Compound	Symmetry	Functional	Result
RuFeSr2O6	P-1	r2SCAN+U	calculated density 5.89 g/cm³; energy relative to competing phases -60 meV per atom
PdHgNa4F8	Cmmm	r²SCAN	calculated density 4.65 g/cm³; energy relative to competing phases 57 meV per atom; cohesive energy 3.44 eV atom⁻¹
Cu5YS4	P2/m	PBE	calculated density 5.15 g/cm³; energy relative to competing phases 23 meV per atom; cohesive energy 4.03 eV atom⁻¹
MnTcSi2	P2_1	PBEsol	calculated density 7.03 g/cm³; Fermi-level density of states 0.64 per eV per atom